First-principles data

Within r²SCAN+rVV10, CdDyRbBr6 in P-31c is found to have an in-plane electron effective mass m*ab of 0.63 m_0 and a me*[001] of 5.0 m_0. Within HSE06, Rb2CuVS4 in Fddd is found to have a calculated VBM–CBM gap of 2.32 eV. Within r²SCAN, AuCuMnCr in I-4m2 is found to have an electric field gradient Vzz at Cr of 1.18 ×10²¹ V/m², an electric field gradient asymmetry η at the chromium nucleus of 0.00, an abs(CQ) for Cr of 4.27 MHz, a highest zero-field quadrupole resonance frequency of the Cr nuclei of 2.13 MHz, an electric field gradient Vzz at Mn of -1.62 ×10²¹ V/m² and an electric field gradient asymmetry η at the manganese nucleus of 0.00. Within r²SCAN, Fe3RhAs4 in Pm is found to have an intraband plasma frequency of 1.81 eV, an rms band velocity at the Fermi level of 2.22 ×10⁵ m/s, a ρ0λ product of 36.8 ×10⁻¹⁶ Ω m², a lowest plasma frequency ωp of 1.34 eV, an ωp,max of 2.18 eV and a product of bulk resistivity and mean free path (ρ0λ) along the optimal axis of 25.9 ×10⁻¹⁶ Ω m². Within r²SCAN, TiSnBi in Fddd is found to have an average net Bader charge per Ti atom of 1.00 e, an average net Bader charge per Sn atom of -0.53 e and an average net Bader charge per Bi atom of -0.47 e. Pt2BiTe3 in P-3m1 was studied in r²SCAN+rVV10, where its imaginary part of the dielectric constant due to interband transitions at 3 eV equals 12 and its imaginary part of the dielectric constant due to interband transitions at 5 eV equals 6.2. Within r²SCAN, Ga2Cu3Dy in P6/mmm (remark: metallic, and in good metals electrons carry most of the heat) is found to have a ratio of bulk to shear moduli (K/G) of 2.04, a longitudinal sound velocity vL of 4.65 km/s, a sound velocity vT (shear mode) of 2.53 km/s, a vm of 2.82 km/s, a Debye temperature of 337 K and a minimal lattice thermal conductivity (k_min) of 0.87 W/m-K. Within r²SCAN+rVV10, Hf2Ra3Se7 in I4/mmm is found to have an average volume per atom of 30.5 Å³ per atom.